Formula, Space group, System, Theory, Remark, Result
zinc-blende GaSb, F-43m, "Ga on Sb's site next to Te on Sb's site, charge -1", DFT (r2SCAN), "such values missed their lab check, which had only other elements; one k-point can split like atoms by about 0.3 eV", "Ga 2p EB(defective) − EB(pristine) in the initial-state picture for an atom 1.5 Å from the defect centre -0.41 eV; Ga 2p EB(defective) − EB(pristine) in the initial-state picture for an atom 2.2 Å from the defect centre -1.68 eV; initial-state Ga 2p BE shift vs. the perfect crystal (avg. of 2 atoms, 3.2 Å from defect center) -0.74 eV; initial-state Ga 2p BE shift vs. the perfect crystal (avg. of 2 atoms, 3.5 Å from defect center) 0.17 eV; initial-state Sb 3d BE shift vs. the perfect crystal (avg. of 4 atoms, 3.7 Å from defect center) -0.23 eV; Ga 2p EB(defective) − EB(pristine) in the initial-state picture for an atom 4.4 Å from the defect centre -0.73 eV"
β-gallium sesquioxide, -, "defect pair of an oxygen vacancy defect and a calcium substitutional on gallium, q = +1, sites: Ga (4 O at 1.84–1.87 Å), O (3 Ga at 1.84–1.94 Å), Ga (6 O at 1.94–2.07 Å)", DFT (r2SCAN), "such values missed their lab check, which had only other elements", Ga 2p EB(defective) − EB(pristine) in the initial-state picture for an atom 2.0 Å from the defect centre 1.11 eV; Ga 2p EB(defective) − EB(pristine) in the initial-state picture for an atom 3.2 Å from the defect centre 0.85 eV; Ga 2p EB(defective) − EB(pristine) in the initial-state picture for an atom 4.6 Å from the defect centre 0.75 eV
wurtzite gallium mononitride, -, "cadmium substitutional on gallium, defect charge of -1", DFT (r2SCAN), "such values missed their lab check, which had only other elements", "initial-state Ga 2p BE shift vs. the perfect crystal (avg. of 11 atoms, 3.2 Å from defect center) -0.49 eV"
CuAu-I ordered InGaAs2, P-4m2, "Si on In's site next to a vacancy of In, In and Ga in alternate (001) planes (the real alloy is mostly random), charge -2", DFT (r2SCAN), "such values missed their lab check, which had only other elements; one k-point can split like atoms by about 0.3 eV", "initial-state Ga 2p BE shift vs. the perfect crystal (avg. of 2 atoms, 3.4 Å from defect center) -0.39 eV; initial-state Ga 2p BE shift vs. the perfect crystal (avg. of 2 atoms, 3.5 Å from defect center) -0.42 eV; initial-state In 3d BE shift vs. the perfect crystal (avg. of 2 atoms, 4.5 Å from defect center) -0.53 eV; initial-state Ga 2p BE shift vs. the perfect crystal (avg. of 4 atoms, 5.4 Å from defect center) -0.59 eV; In 3d EB(defective) − EB(pristine) in the initial-state picture for an atom 6.0 Å from the defect centre -0.50 eV"